Within r2SCAN+rVV10, rhombohedral BaSrIrSi in R3m, No. 160 is found to have a ρλ product along the least favorable axis of 81.9 ×10⁻¹⁶ Ω m².
Within hybrid DFT (HSE06), TaVF6 in R-3m is found to have a magnitude of the largest V magnetic moment within atomic spheres of 2.27 μB and a magnitude of the largest Ta magnetic moment within atomic spheres of 0.39 μB.
triclinic Y7Cu3Te12 in P1, No. 1 was studied in hybrid DFT (HSE06), where its calculated energy band gap equals 1.00 eV.
orthorhombic Mn3Rh3Pt2 in Cmmm, No. 65 was studied in DFT (r2SCAN), where its bulk modulus equals 194 GPa.
tetragonal Sc5Mg4Ti in P4/mmm, No. 123 was studied in DFT (r2SCAN), where its Sc-3d N(E_F) per eV per Sc atom equals 1.03 and its Ti-3d N(E_F) per eV per Ti atom equals 1.18.
rhombohedral Y3NbFe8 in R3m, No. 160 was studied in DFT (r2SCAN) (remark: metallic, and in good metals electrons carry most of the heat), where its bulk modulus divided by modulus of rigidity equals 1.75, its v_l equals 5.32 km/s, its S-wave velocity V_S equals 3.03 km/s, its mean sound velocity v_m equals 3.37 km/s, its Debye temperature T_D equals 399 K and its glass limit of κ_lat equals 1.0 W m-1 K-1.
monoclinic Zr6MoIn5 in P2/m, No. 10 was studied in DFT (r2SCAN), where its g(E_F) equals 0.70 per eV per atom.
monoclinic Zr4Rh3Ge in Pm, No. 6 was studied in DFT (r2SCAN), where its d_NN(Zr–Rh) equals 2.66 Å and its d_NN(Rh–Ge) equals 2.70 Å.
monoclinic Ag3NpCl7 in Cm, No. 8 was studied in r2SCAN+rVV10, where its density of states effective mass for electrons equals 5.4 m₀, its CB effective density of states at 300 K equals 3.2e+20 per cm³, its spacing of the two lowest conduction bands in the spin channel of the CBM equals 0.00 eV, its energy separation to the opposite-spin conduction band minimum equals 0.63 eV, its hole effective mass m_p* equals 8.7 m₀ and its hole density-of-states effective mass equals 7.2 m₀.
Within DFT (r2SCAN), orthorhombic Y6Pd5Ga in Cmmm, No. 65 is found to have a R(450 nm) of 30 %, a R(550 nm) of 42 %, a R(633 nm) of 53 % and a R(650 nm) of 56 %.
monoclinic NiSnSe4 in C2/m, No. 12 was studied in r2SCAN+rVV10, where its R(450 nm) equals 34 %, its R(550 nm) equals 42 %, its R(633 nm) equals 55 % and its R(650 nm) equals 55 %.
C12H15BrN2O2 in P21/m was studied in r2SCAN+rVV10 shifted to the HSE06 gap, where its refractive index along the b axis at 589 nm equals 1.63, its 589 nm refractive index for polarization 12° off the c-axis equals 1.78 and its refractive index at 589 nm in a direction 21° from the a axis equals 1.94.
monoclinic BaMn(PO4)F2 in P21/c, No. 14 was studied in hybrid DFT (HSE06), where its magnitude of the largest Mn magnetic moment within atomic spheres equals 3.32 μB.
cubic CsFeO2 was studied in r2SCAN+U, where its per-atom electron population of the occupied Cs(5p) states equals 5.9, its VBM-referenced center of mass of the occupied Cs 5p partial DOS equals -8.04 eV, its per-atom electron population of the occupied Fe(3d) states equals 5.8, its VBM-referenced center of mass of the occupied Fe 3d partial DOS equals -4.16 eV, its per-atom electron population of the occupied O(2p) states equals 5.2 and its VBM-referenced center of mass of the occupied O 2p partial DOS equals -1.81 eV.
LaY5Sc2 in Pbam was studied in DFT (r2SCAN), where its main component V_zz of the EFG tensor at La equals 6.71 ×10²¹ V/m², its asymmetry parameter of the electric field gradient at La equals 0.87, its La NQCC (absolute value) equals 33.4 MHz and its highest pure quadrupole resonance frequency of lanthanum equals 6.58 MHz.
tetragonal Cs4(SH)2Se in I4/mmm, No. 139 was studied in r2SCAN+rVV10 shifted to the HSE06 gap, where its static refractive index n(0) equals 1.87, its optical permittivity ε_opt equals 3.50, its real refractive index (589 nm) equals 1.95, its Δn (long-wavelength limit) equals 0.092, its Δn(589 nm) equals 0.115 and its Abbe number equals 12.
Within DFT (r2SCAN), rhombohedral Ni3Ga2S2 in R-3m, No. 166 is found to have a wavelength of the reflectance dip of 420 nm and a dip reflectivity R_dip of 39 %.
Within DFT (r2SCAN), trigonal BaPt2O6 in P-31m, No. 162 is found to have a Ba-5d N(E_F) per eV per Ba atom of 0.010, a Pt-5d N(E_F) per eV per Pt atom of 0.12 and an O-2p N(E_F) per eV per O atom of 0.070.
Within r2SCAN+rVV10, orthorhombic BaAg2GeSe4 in I222, No. 23 is found to have a per-atom electron population of the occupied Ge(4p) states of 2.3, a per-atom electron population of the occupied Se(4p) states of 4.8 and a VBM-referenced center of mass of the occupied Se 4p partial DOS of -3.55 eV.
Within hybrid DFT (HSE06), LiYbBi in P63mc is found to have a calculated lowest direct bandgap of 0.26 eV and a calculated E_g^SOC of 0.00 eV.
triclinic AgNiO(AsO4) in P-1, No. 2 was studied in hybrid DFT (HSE06), where its calculated energy band gap equals 1.82 eV.
Within DFT (r2SCAN), monoclinic Sr2La3NpN6 in C2/m, No. 12 is found to have an atomic volume of 17.9 Å³/atom.
tetragonal Ba2InGa in P4/mmm, No. 123 was studied in DFT (r2SCAN), where its ΔH_f equals -0.44 eV per atom.
orthorhombic SrIn2NpF8 in Pmmm, No. 47 was studied in DFT (r2SCAN), where its magnitude of m_s(Np) with SOC equals 2.50 μB and its total spin moment (SOC included) equals 2.88 μB per formula unit.
Within r2SCAN+rVV10, C8H10Ag2N6O4S in C2/c is found to have a splitting of the top two valence bands of 0.00 eV.
monoclinic zinc succinate in C2, No. 5 was studied in DFT (r2SCAN), where its electron effective mass m* equals 3.30 m₀.
Within DFT (r2SCAN), LaZr2Ni9 in R-3m is found to have a magnetization M of 0.00 μB per atom.
Within DFT (r2SCAN), cubic AgCo2Se4 in Fd-3m, No. 227 is found to have a R(450 nm) of 42 %, a R(550 nm) of 44 %, a R(633 nm) of 45 % and a R(650 nm) of 44 %.
Rb4US5 in I4/m was studied in r2SCAN+rVV10 shifted to the HSE06 gap, where its ordinary refractive index at 589 nm equals 2.20 and its index of refraction along c at a wavelength of 589 nm equals 2.53.
Within DFT (r2SCAN), SrIrCuSi2 in I-4m2 is found to have a per-atom electron population of the occupied Ir(5d) states of 8.2, a mean energy of the filled iridium 5d states measured from the Fermi level of -3.34 eV, a per-atom electron population of the occupied Cu(3d) states of 9.7, a mean energy of the filled copper 3d states measured from the Fermi level of -3.77 eV, a per-atom electron population of the occupied Si(3p) states of 3.2 and a mean energy of the filled silicon 3p states measured from the Fermi level of -3.55 eV.
β-germanium diselenide was studied in r2SCAN+rVV10, where its C11 equals 45.2 GPa, its C12 equals 6.3 GPa, its C13 equals 3.7 GPa, its C22 equals 48.8 GPa, its C23 equals 5.4 GPa and its C33 equals 17.3 GPa.
monoclinic Ca(NH2SO3)2·4H2O in C2/c, No. 15 was studied in r2SCAN+rVV10, where its electron effective mass m* equals 0.55 m₀.